First-principles data

When the reaction chd* → cyclo[CH2CHCHCHCHCH]* + H* on Si/Ti-terminated C54-TiSi2(131) (axes a < b < c) (chd: 1,3-cyclohexadiene) is calculated with rev-vdW-DF2, the dTS(C-H), breaking bond is 1.88 Å, the absolute value of the transition-state imaginary frequency, frozen slab is 114 1/cm, the q_ads(TS), net Bader charge is -1.31 e and the ZPE correction to Ea,fwd is -0.13 eV.
We ran rev-vdW-DF2 on the reaction CH2CH(CH)O* → CHCH(CH)O* + H* on Ir(100) and found that its dTS(C-H), breaking bond is 1.42 Å, its absolute value of the transition-state imaginary frequency, frozen slab is 576 1/cm, its q_ads(TS), net Bader charge is -0.65 e and its ZPE correction to Ea,fwd is -0.16 eV.
We ran rev-vdW-DF2 on the reaction Pt(CH3)3(Cp)* → Pt(CH2)(CH3)2(Cp)* + H* on Pt(111) and found that its dTS(C-H), breaking bond is 1.61 Å, its absolute value of the transition-state imaginary frequency, frozen slab is 953 1/cm, its q_ads(TS), net Bader charge is 0.35 e and its ZPE correction to Ea,fwd is -0.11 eV.
When the surface reaction cyclo[C(CH3)CH2CH2CH2CH](ads) → cyclo[C(CH3)CH2CH2CHCH](ads) + H(ads) on HfN(100) with mixed Hf/N termination is calculated with rev-vdW-DF2, the dTS(C-H), breaking bond is 1.67 Å, the absolute value of the transition-state imaginary frequency, frozen slab is 806 1/cm, the q_ads(TS), net Bader charge is -1.15 e and the ZPE correction to Ea,fwd is -0.14 eV.
We ran rev-vdW-DF2 on the reaction Ru(PhEt)(chd)* → Ru(cyclo[CH2CHCHCHCHCH])(PhEt)* + H* on Ru(10-15) precovered with 5.9 O per nm² (1.69 nm² cell, PhEt: ethylbenzene, chd: 1,3-cyclohexadiene) (remark: the layer rearranges into a higher form than its reference, and a lower one may exist; the search may have missed a lower arrangement of the layer) and found that its dTS(C-H), breaking bond is 1.51 Å, its absolute value of the transition-state imaginary frequency, frozen slab is 693 1/cm, its q_ads(TS), net Bader charge is -0.23 e and its ZPE correction to Ea,fwd is -0.12 eV.
When the bond-breaking step HCHO* → HCO* + hydrogen adatom on rhodium (111) with a preadsorbed PF3 density of 3.0 nm⁻² (slab area 1.01 × 10⁻¹⁴ cm² per cell) is calculated with rev-vdW-DF2, the dTS(C-H), breaking bond is 1.39 Å, the absolute value of the transition-state imaginary frequency, frozen slab is 385 1/cm, the q_ads(TS), net Bader charge is -0.36 e and the ZPE correction to Ea,fwd is -0.14 eV.
When the bond-breaking step HCOOH* → COOH* + hydrogen adatom on molybdenum (110) with a preadsorbed N(CH3)2 density of 4.5 nm⁻² (slab area 1.12 × 10⁻¹⁴ cm² per cell) is calculated with rev-vdW-DF2 (remark: the layer rearranges into a higher form than its reference, and a lower one may exist), the dTS(C-H), breaking bond is 1.38 Å, the absolute value of the transition-state imaginary frequency, frozen slab is 578 1/cm, the q_ads(TS), net Bader charge is -1.01 e and the ZPE correction to Ea,fwd is -0.13 eV.
When the reaction ScCp3* → Sc(cyclo[CCHCHCHCH])Cp2* + H* on Sc/Si-terminated ScSi(010) (axes c < a < b) is calculated with rev-vdW-DF2, the dTS(C-H), breaking bond is 1.63 Å, the absolute value of the transition-state imaginary frequency, frozen slab is 871 1/cm, the q_ads(TS), net Bader charge is -1.39 e and the ZPE correction to Ea,fwd is -0.18 eV.